Computed values

HSE06-D3(BJ)//r2SCAN+rVV10 with a ωB97M-V cluster correction gives the reaction AsH3(g) + Cl* → AsH2* + HCl(g) (exchange with a surface group; the two bonds swap partners) at a surface Ge atom next to Si on Cl/Si(001)-(2×1) surface (2.36 nm² cell) (remark: not checked against measurements) a forward barrier from the adsorbed state of 0.95 eV, an energy of the activated complex with the isolated reactants taken as zero of 0.77 eV and a transition-state energy relative to the adsorbed products of 0.68 eV.
rev-vdW-DF2//r2SCAN+rVV10 predicts that the reaction [C2H5O]* + Mo(NtBu)2(NMe2)2 → NMe2* + [C2H5O]Mo(NtBu)2(NMe2) (Mo(NtBu)2(NMe2)2 = bis(tert-butylimido)bis(dimethylamido)molybdenum) at a full inhibitor layer of ethanol (bound by EtOH + OH* → C2H5O* + H2O; 5.4 per nm²), less one molecule per cell, on amorphous Al2O3 with 7.2 OH per 100 Å² of surface (1.11 nm² cell) (remark: not checked against measurements; crowded by its periodic images; from a constrained structure, not a true saddle; one patch of a glass that a learned potential made; the constraint may raise the top; the slab has a lower form) has an activation energy Ea referenced to the adsorbed state of 1.92 eV.